Compound; Space group; System; Functional; Remark; Result
Ag2ZnVTe4; No. 82; -; r²SCAN; -; magnetic moment per atom 0.12 μB per atom
ordered Sn0.3Si0.7; No. 160; on the lattice of Ge3Si7; GGA-PBEsol; without LO-TO splitting; top zone-centre optical mode 551 1/cm
Cr2AlB; No. 194; -; DFT-LDA; -; mean atomic volume 10.8 A^3/atom
NiTa7; No. 123; -; PBEsol+DMFT; -; "largest long-lived d-shell local moment in the paramagnetic state 0.049 Bohr magnetons; maximum equal-time d-shell moment 1.079 Bohr magnetons; quasi-particle mass in units of the bare band mass 1.032"
CoAl3; No. 123; -; GGA-PBEsol; -; "ρ0λ averaged over transport directions 9.520 10⁻¹⁶ Ω m²; basal-plane ρλ 9.795 10⁻¹⁶ Ω m²; ρ × λ parallel to the c axis 9.015 10⁻¹⁶ Ω m²; VRH Poisson's ratio 0.364"
WPt3; No. 139; -; rMS-RPBEl; -; "N(E) within ~0.2 eV of EF 0.680 states/eV per atom; average electron speed at the Fermi level 4.278 10⁵ m/s"
SrCuIn; C2/m; -; GGA-PBEsol; -; "polycrystalline longitudinal sound velocity 3.139 km s⁻¹; shear sound speed (polycrystalline) 1.626 km s⁻¹; Debye temperature from elastic constants 186.7 K"
W2IrRh; No. 65; -; PBEsol+DMFT; -; "largest long-lived d-shell local moment in the paramagnetic state 0.019 Bohr magnetons; maximum equal-time d-shell moment 1.264 Bohr magnetons; quasi-particle mass in units of the bare band mass 1.021"
SnC7; No. 215; -; RPA@r2SCAN; -; mixing enthalpy (reference states: C and Sn, both in space group Fd-3m) 1300 meV atom⁻¹
Ge3SSe5; No. 156; -; rVV10; -; bulk modulus B0 37 GPa
MoCu2; No. 15; -; EAM (force field); without LO-TO splitting; top zone-centre optical mode 260 1/cm
Ti6In2N; P4/mmm; -; GGA-PBEsol; -; ΔEf -0.62 eV/atom
BaLaZn2In2; No. 164; -; GGA-PBEsol; -; "N(E) within ~0.4 eV of EF 0.516 states/eV per atom; G_Hill 28.41 GPa; aggregate Young's modulus Y (VRH) 70.09 GPa; highest zone-center phonon frequency of the computed cell 164.7 1/cm; VRH Poisson's ratio 0.234; polycrystalline longitudinal sound velocity 3.573 km s⁻¹"
K2NiF4-type Ba2ZrO4; -; +2.25% shear strain between [110] and [001]; WC; -; calculated Eg (direct) 3.111 eV
RuNiAl2; Cmmm; -; GGA-PBEsol; -; "N(E) within ~0.2 eV of EF 0.240 states/eV per atom; G_Hill 115.7 GPa; aggregate Young's modulus Y (VRH) 290.0 GPa; VRH Poisson's ratio 0.254; polycrystalline longitudinal sound velocity 7.019 km s⁻¹; shear sound speed (polycrystalline) 4.033 km s⁻¹"
NiAs-type PtSn; P63/mmc; -; WC; -; N(E) within ~0.4 eV of EF 0.392 states/eV per atom
FeAsSiO; No. 99; -; GGA-PBEsol; "not the ground state; without LO-TO splitting"; top zone-centre optical mode 475 1/cm
ordered Rb0.5Na0.5MgBi; No. 99; -; r²SCAN; -; mean atomic volume 33.7 A^3/atom
Nb5Pt; C2/m; -; MS-PBEl; -; mean atomic volume 17.3 A^3/atom
ordered Zr0.5Ti1.5Ge; No. 107; -; PET-MAD-S 1.6 (machine-learned potential); without LO-TO splitting; top zone-centre optical mode 324 1/cm
Y3Ru2Ni; No. 123; -; GGA-PBEsol; -; electrical resistivity at 300 K 7.2 micro-ohm cm
CsZnTlF4; No. 107; +1% uniaxial strain along [001]; r²SCAN; -; "energy difference ΔE with respect to the unstrained lattice 0.196 meV atom⁻¹; uniaxial stress (+ tensile, − compressive) 0.321 GPa"
BaIr; No. 166; at 2 GPa; GGA-PBEsol; doubtful; spin polarisation near the Fermi level 15.38 %
Ga2InAsSb2; No. 44; -; PET-MAD-S 1.6 (machine-learned potential); -; bulk modulus B0 50 GPa